bare Cu2O(111), C atom (in C5H8N2; bonded to H, C and N; one of 2 alike) of reacted 1,3-dimethylimidazol-2-ylidene (turned into C5H8N2O (with O from the slab, with no bond to the surface)), coverage 0.81 per nm² by r2SCAN on r2SCAN+rVV10 geometries (remark: another termination may be more stable; the surface is metastable, as it has a lower form; includes a rearrangement of the slab; other products may be lower; less sure, as electrons probably drifted into a level that the hole pulls down) → Bader atomic charge q(C) in the core-hole final state, hole charge counted -0.80 e, number of electrons gained by the adsorbate on core-hole formation from Bader analysis, which overestimates the charge transfer 0.22
4H-silicon carbide [#186], C–Mg complex (C_Si–Mg_Si), polytype 4H, defect charge -2, Si position with 4-fold C coordination at 1.88-1.89 Å by DFT-r2SCAN → QTAIM charge of a single C atom 1.1 Å away from the defect centre -1.97 e, QTAIM charge of a single C atom 1.5 Å away from the defect centre 0.09 e, average net Bader charge of 2 carbon atoms at a distance of 2.3 Å from the defect centre -2.04 e, average net Bader charge of 3 silicon atoms at a distance of 2.6 Å from the defect centre 2.71 e, average net Bader charge of 2 carbon atoms at a distance of 2.6 Å from the defect centre -2.75 e, QTAIM charge of a single C atom 3.1 Å away from the defect centre -2.03 e